DFT results

At the r2SCAN+rVV10 level, (O2)RhF5 in C2/m, monoclinic shows a states at the Fermi level per eV per atom of its element (Rh 4d) of 2.00, a states at the Fermi level per eV per atom of its element (O 2p) of 0.99 and a states at the Fermi level per eV per atom of its element (F 2p) of 0.37. At the r2SCAN level, Fe3Ga2 in C2/m, monoclinic shows a states at the Fermi level per eV per atom of its element (Fe 3d) of 0.59, a states at the Fermi level per eV per atom of its element (Ga 4s) of 0.034 and a states at the Fermi level per eV per atom of its element (Ga 4p) of 0.18. At the r2SCAN level, VFeSb in P-3m1, trigonal shows a states at the Fermi level per eV per atom of its element (V 3d) of 0.34, a states at the Fermi level per eV per atom of its element (Fe 3d) of 0.38, a states at the Fermi level per eV per atom of its element (Sb 5s) of 0.007 and a states at the Fermi level per eV per atom of its element (Sb 5p) of 0.051. According to r2SCAN+rVV10, Pd2VTe6 in C2/m, monoclinic has a states at the Fermi level per eV per atom of its element (Pd 4d) of 0.14, a states at the Fermi level per eV per atom of its element (V 3d) of 0.60, a states at the Fermi level per eV per atom of its element (Te 5s) of 0.013 and a states at the Fermi level per eV per atom of its element (Te 5p) of 0.36. According to r2SCAN, SrCa2Ag in P4/mmm, tetragonal has a states at the Fermi level per eV per atom of its element (Sr 4d) of 0.31, a states at the Fermi level per eV per atom of its element (Ca 3d) of 0.43 and a states at the Fermi level per eV per atom of its element (Ag 4d) of 0.021. At the r2SCAN level, Ba2SrAg in Cmcm, orthorhombic shows a states at the Fermi level per eV per atom of its element (Ba 5d) of 1.14, a states at the Fermi level per eV per atom of its element (Sr 4d) of 0.76 and a states at the Fermi level per eV per atom of its element (Ag 4d) of 0.026. At the r2SCAN+rVV10 level, CsFePuS3 in P2_1/m, monoclinic shows a states at the Fermi level per eV per atom of its element (Fe 3d) of 0.47, a states at the Fermi level per eV per atom of its element (Pu 6d) of 0.041, a states at the Fermi level per eV per atom of its element (Pu 5f) of 0.11 and a states at the Fermi level per eV per atom of its element (S 3p) of 0.022. At the r2SCAN+rVV10 level, Ba4PdP in P2/m, monoclinic shows a states at the Fermi level per eV per atom of its element (Ba 5d) of 0.44, a states at the Fermi level per eV per atom of its element (Pd 4d) of 0.022 and a states at the Fermi level per eV per atom of its element (P 3p) of 0.18.